DFT results

r²SCAN run on ErRuSi in P4/nmm finished: mass per unit volume = 8.78 g/cc, decomposition energy (negative if stable) = 10 meV atom⁻¹, density of states at the Fermi energy = 0.55 per eV per atom
r²SCAN run on BaUO4 in R-3m finished: mass per unit volume = 8.13 g/cc, decomposition energy (negative if stable) = 79 meV atom⁻¹, E_coh per atom = 6.51 eV atom⁻¹ [observed: BaUO4 (orthorhombic, Pbcm): density 7.56 g/cm³ (298 K)]
r²SCAN run on Cs2Ag2SnS4 in P2/c finished: mass per unit volume = 4.69 g/cc, decomposition energy (negative if stable) = -16 meV atom⁻¹, E_coh per atom = 3.29 eV atom⁻¹ [observed: Cs2Ag2SnS4 (orthorhombic): density 4.796 g/cm³ (calculated from X-ray cell)]
r²SCAN+rVV10 run on TlBiF8 in P1 finished: mass per unit volume = 5.48 g/cc, decomposition energy (negative if stable) = 37 meV atom⁻¹, E_coh per atom = 3.18 eV atom⁻¹
r²SCAN+rVV10 run on LiPdZrTe4 in P3m1 finished: mass per unit volume = 6.59 g/cc, decomposition energy (negative if stable) = 85 meV atom⁻¹, E_coh per atom = 3.90 eV atom⁻¹, density of states at the Fermi energy = 0.67 per eV per atom
vdW-DF3-opt2 run on TiP2S6 in Fdd2 finished: mass per unit volume = 2.28 g/cc, decomposition energy (negative if stable) = -5 meV atom⁻¹
r²SCAN run on K3La2InO6 in C2/m finished: mass per unit volume = 4.87 g/cc, decomposition energy (negative if stable) = 54 meV atom⁻¹, E_coh per atom = 4.94 eV atom⁻¹
GGA-PBE run on alpha-tungsten finished: mass per unit volume = 18.92 g/cc, decomposition energy (negative if stable) = -1 meV atom⁻¹, E_coh per atom = 8.40 eV atom⁻¹, density of states at the Fermi energy = 0.43 per eV per atom [observed: density 19.1 g/cm³ (288 to 293 K), cohesive energy 851 kJ/mol (heat of sublimation)]